PBEsol predicts that AlIn3Pd4 (space group P4/mmm, #123) (remark: doubtful) has a density of states within about 0.4 eV of the Fermi energy of 0.317 states/eV per atom.
r²SCAN+rVV10 predicts that NiMg4B15 (space group Cm, #8) (closely spaced impurity pair) (remark: doubtful: the reference from which the result counts may be unsound) has a pairwise interaction energy ΔE_int (positive = repulsive) of -0.982 eV.
r2SCAN predicts that a Pb_Ge center in C38-type AlMnGe (substituted fraction x = 1/8) has an a of 3.908 Å, a c lattice constant of 6.037 Å, an average distance from the dopant site to its 9 nearest neighbors of 2.782 Å and a per-atom volume change ΔV/V0 of 3.595 %.
r2SCAN predicts that a (010)-oriented surface of UNa2O3 (space group C2/m, #12) (10.2 Å slab) has a γ_surf of 1.2 J m-2.
PBEsol gives a (10-10)-oriented surface of Zn6Pt3Ba2 (space group P-62m, #189) (20.3 Å slab) a vacuum work function of 3.0 eV.
PBEsol gives a V_Sc (q = 0) center in L12 Ir3Sc (cell size N_atoms = 32) a density of states within about 0.4 eV of the Fermi energy of 0.931 states/eV per atom.
HSE06@PBE gives KCNS (space group Pbcm, #57) a calculated direct gap Eg,dir of 5.336 eV.
SCAN+rVV10 predicts that a (110)-oriented surface of Bi2SeO6 (space group Ccce, #68) (10.7 Å slab) has an ionization energy of 6.9 eV.
SCAN predicts that KCsH2Br4 (space group I422, #97) has an enthalpy of formation of -1.2 eV atom⁻¹.
TM gives Zn4RuSc2 (space group P4/nmm, #129) a calculated VBM–CBM gap of 0.0 eV.
r2SCAN gives a Sb_i (q = 0) center in Sn3Sb4 (space group P-43m, #215) (28-atom simulation cell, Sb-rich chemical potentials) a formation energy E_f of 2.2 eV.
PET-OMAD-S (machine-learned potential) gives a Pb_As center in Pd7MgSb2As2 (space group C2/m, #12) (substituted fraction x = 1/8) a substitution energy E_sub of 0.7 eV.